Q: What does ωB97X-D3(BJ) give for the encounter complex of the gas-phase oxidative addition Rh(Me-amd)(CO) + HI -> RhH(Me-amd)I(CO) (singlet; Me-amd: N,N'-dimethylacetamidinate)?
A: The I-H bond length (bond that breaks during the reaction) is 1.62 Å, the MBO(I–H) for the bond broken during the reaction is 0.95, the Rh-I bond distance (bond that forms during the reaction) is 2.59 Å, the Mayer bond index of the Rh-I bond that the reaction creates is 0.57, the Rh-H bond distance (bond that forms during the reaction) is 3.30 Å and the Mayer bond index of the Rh-H bond that the reaction creates is 0.00.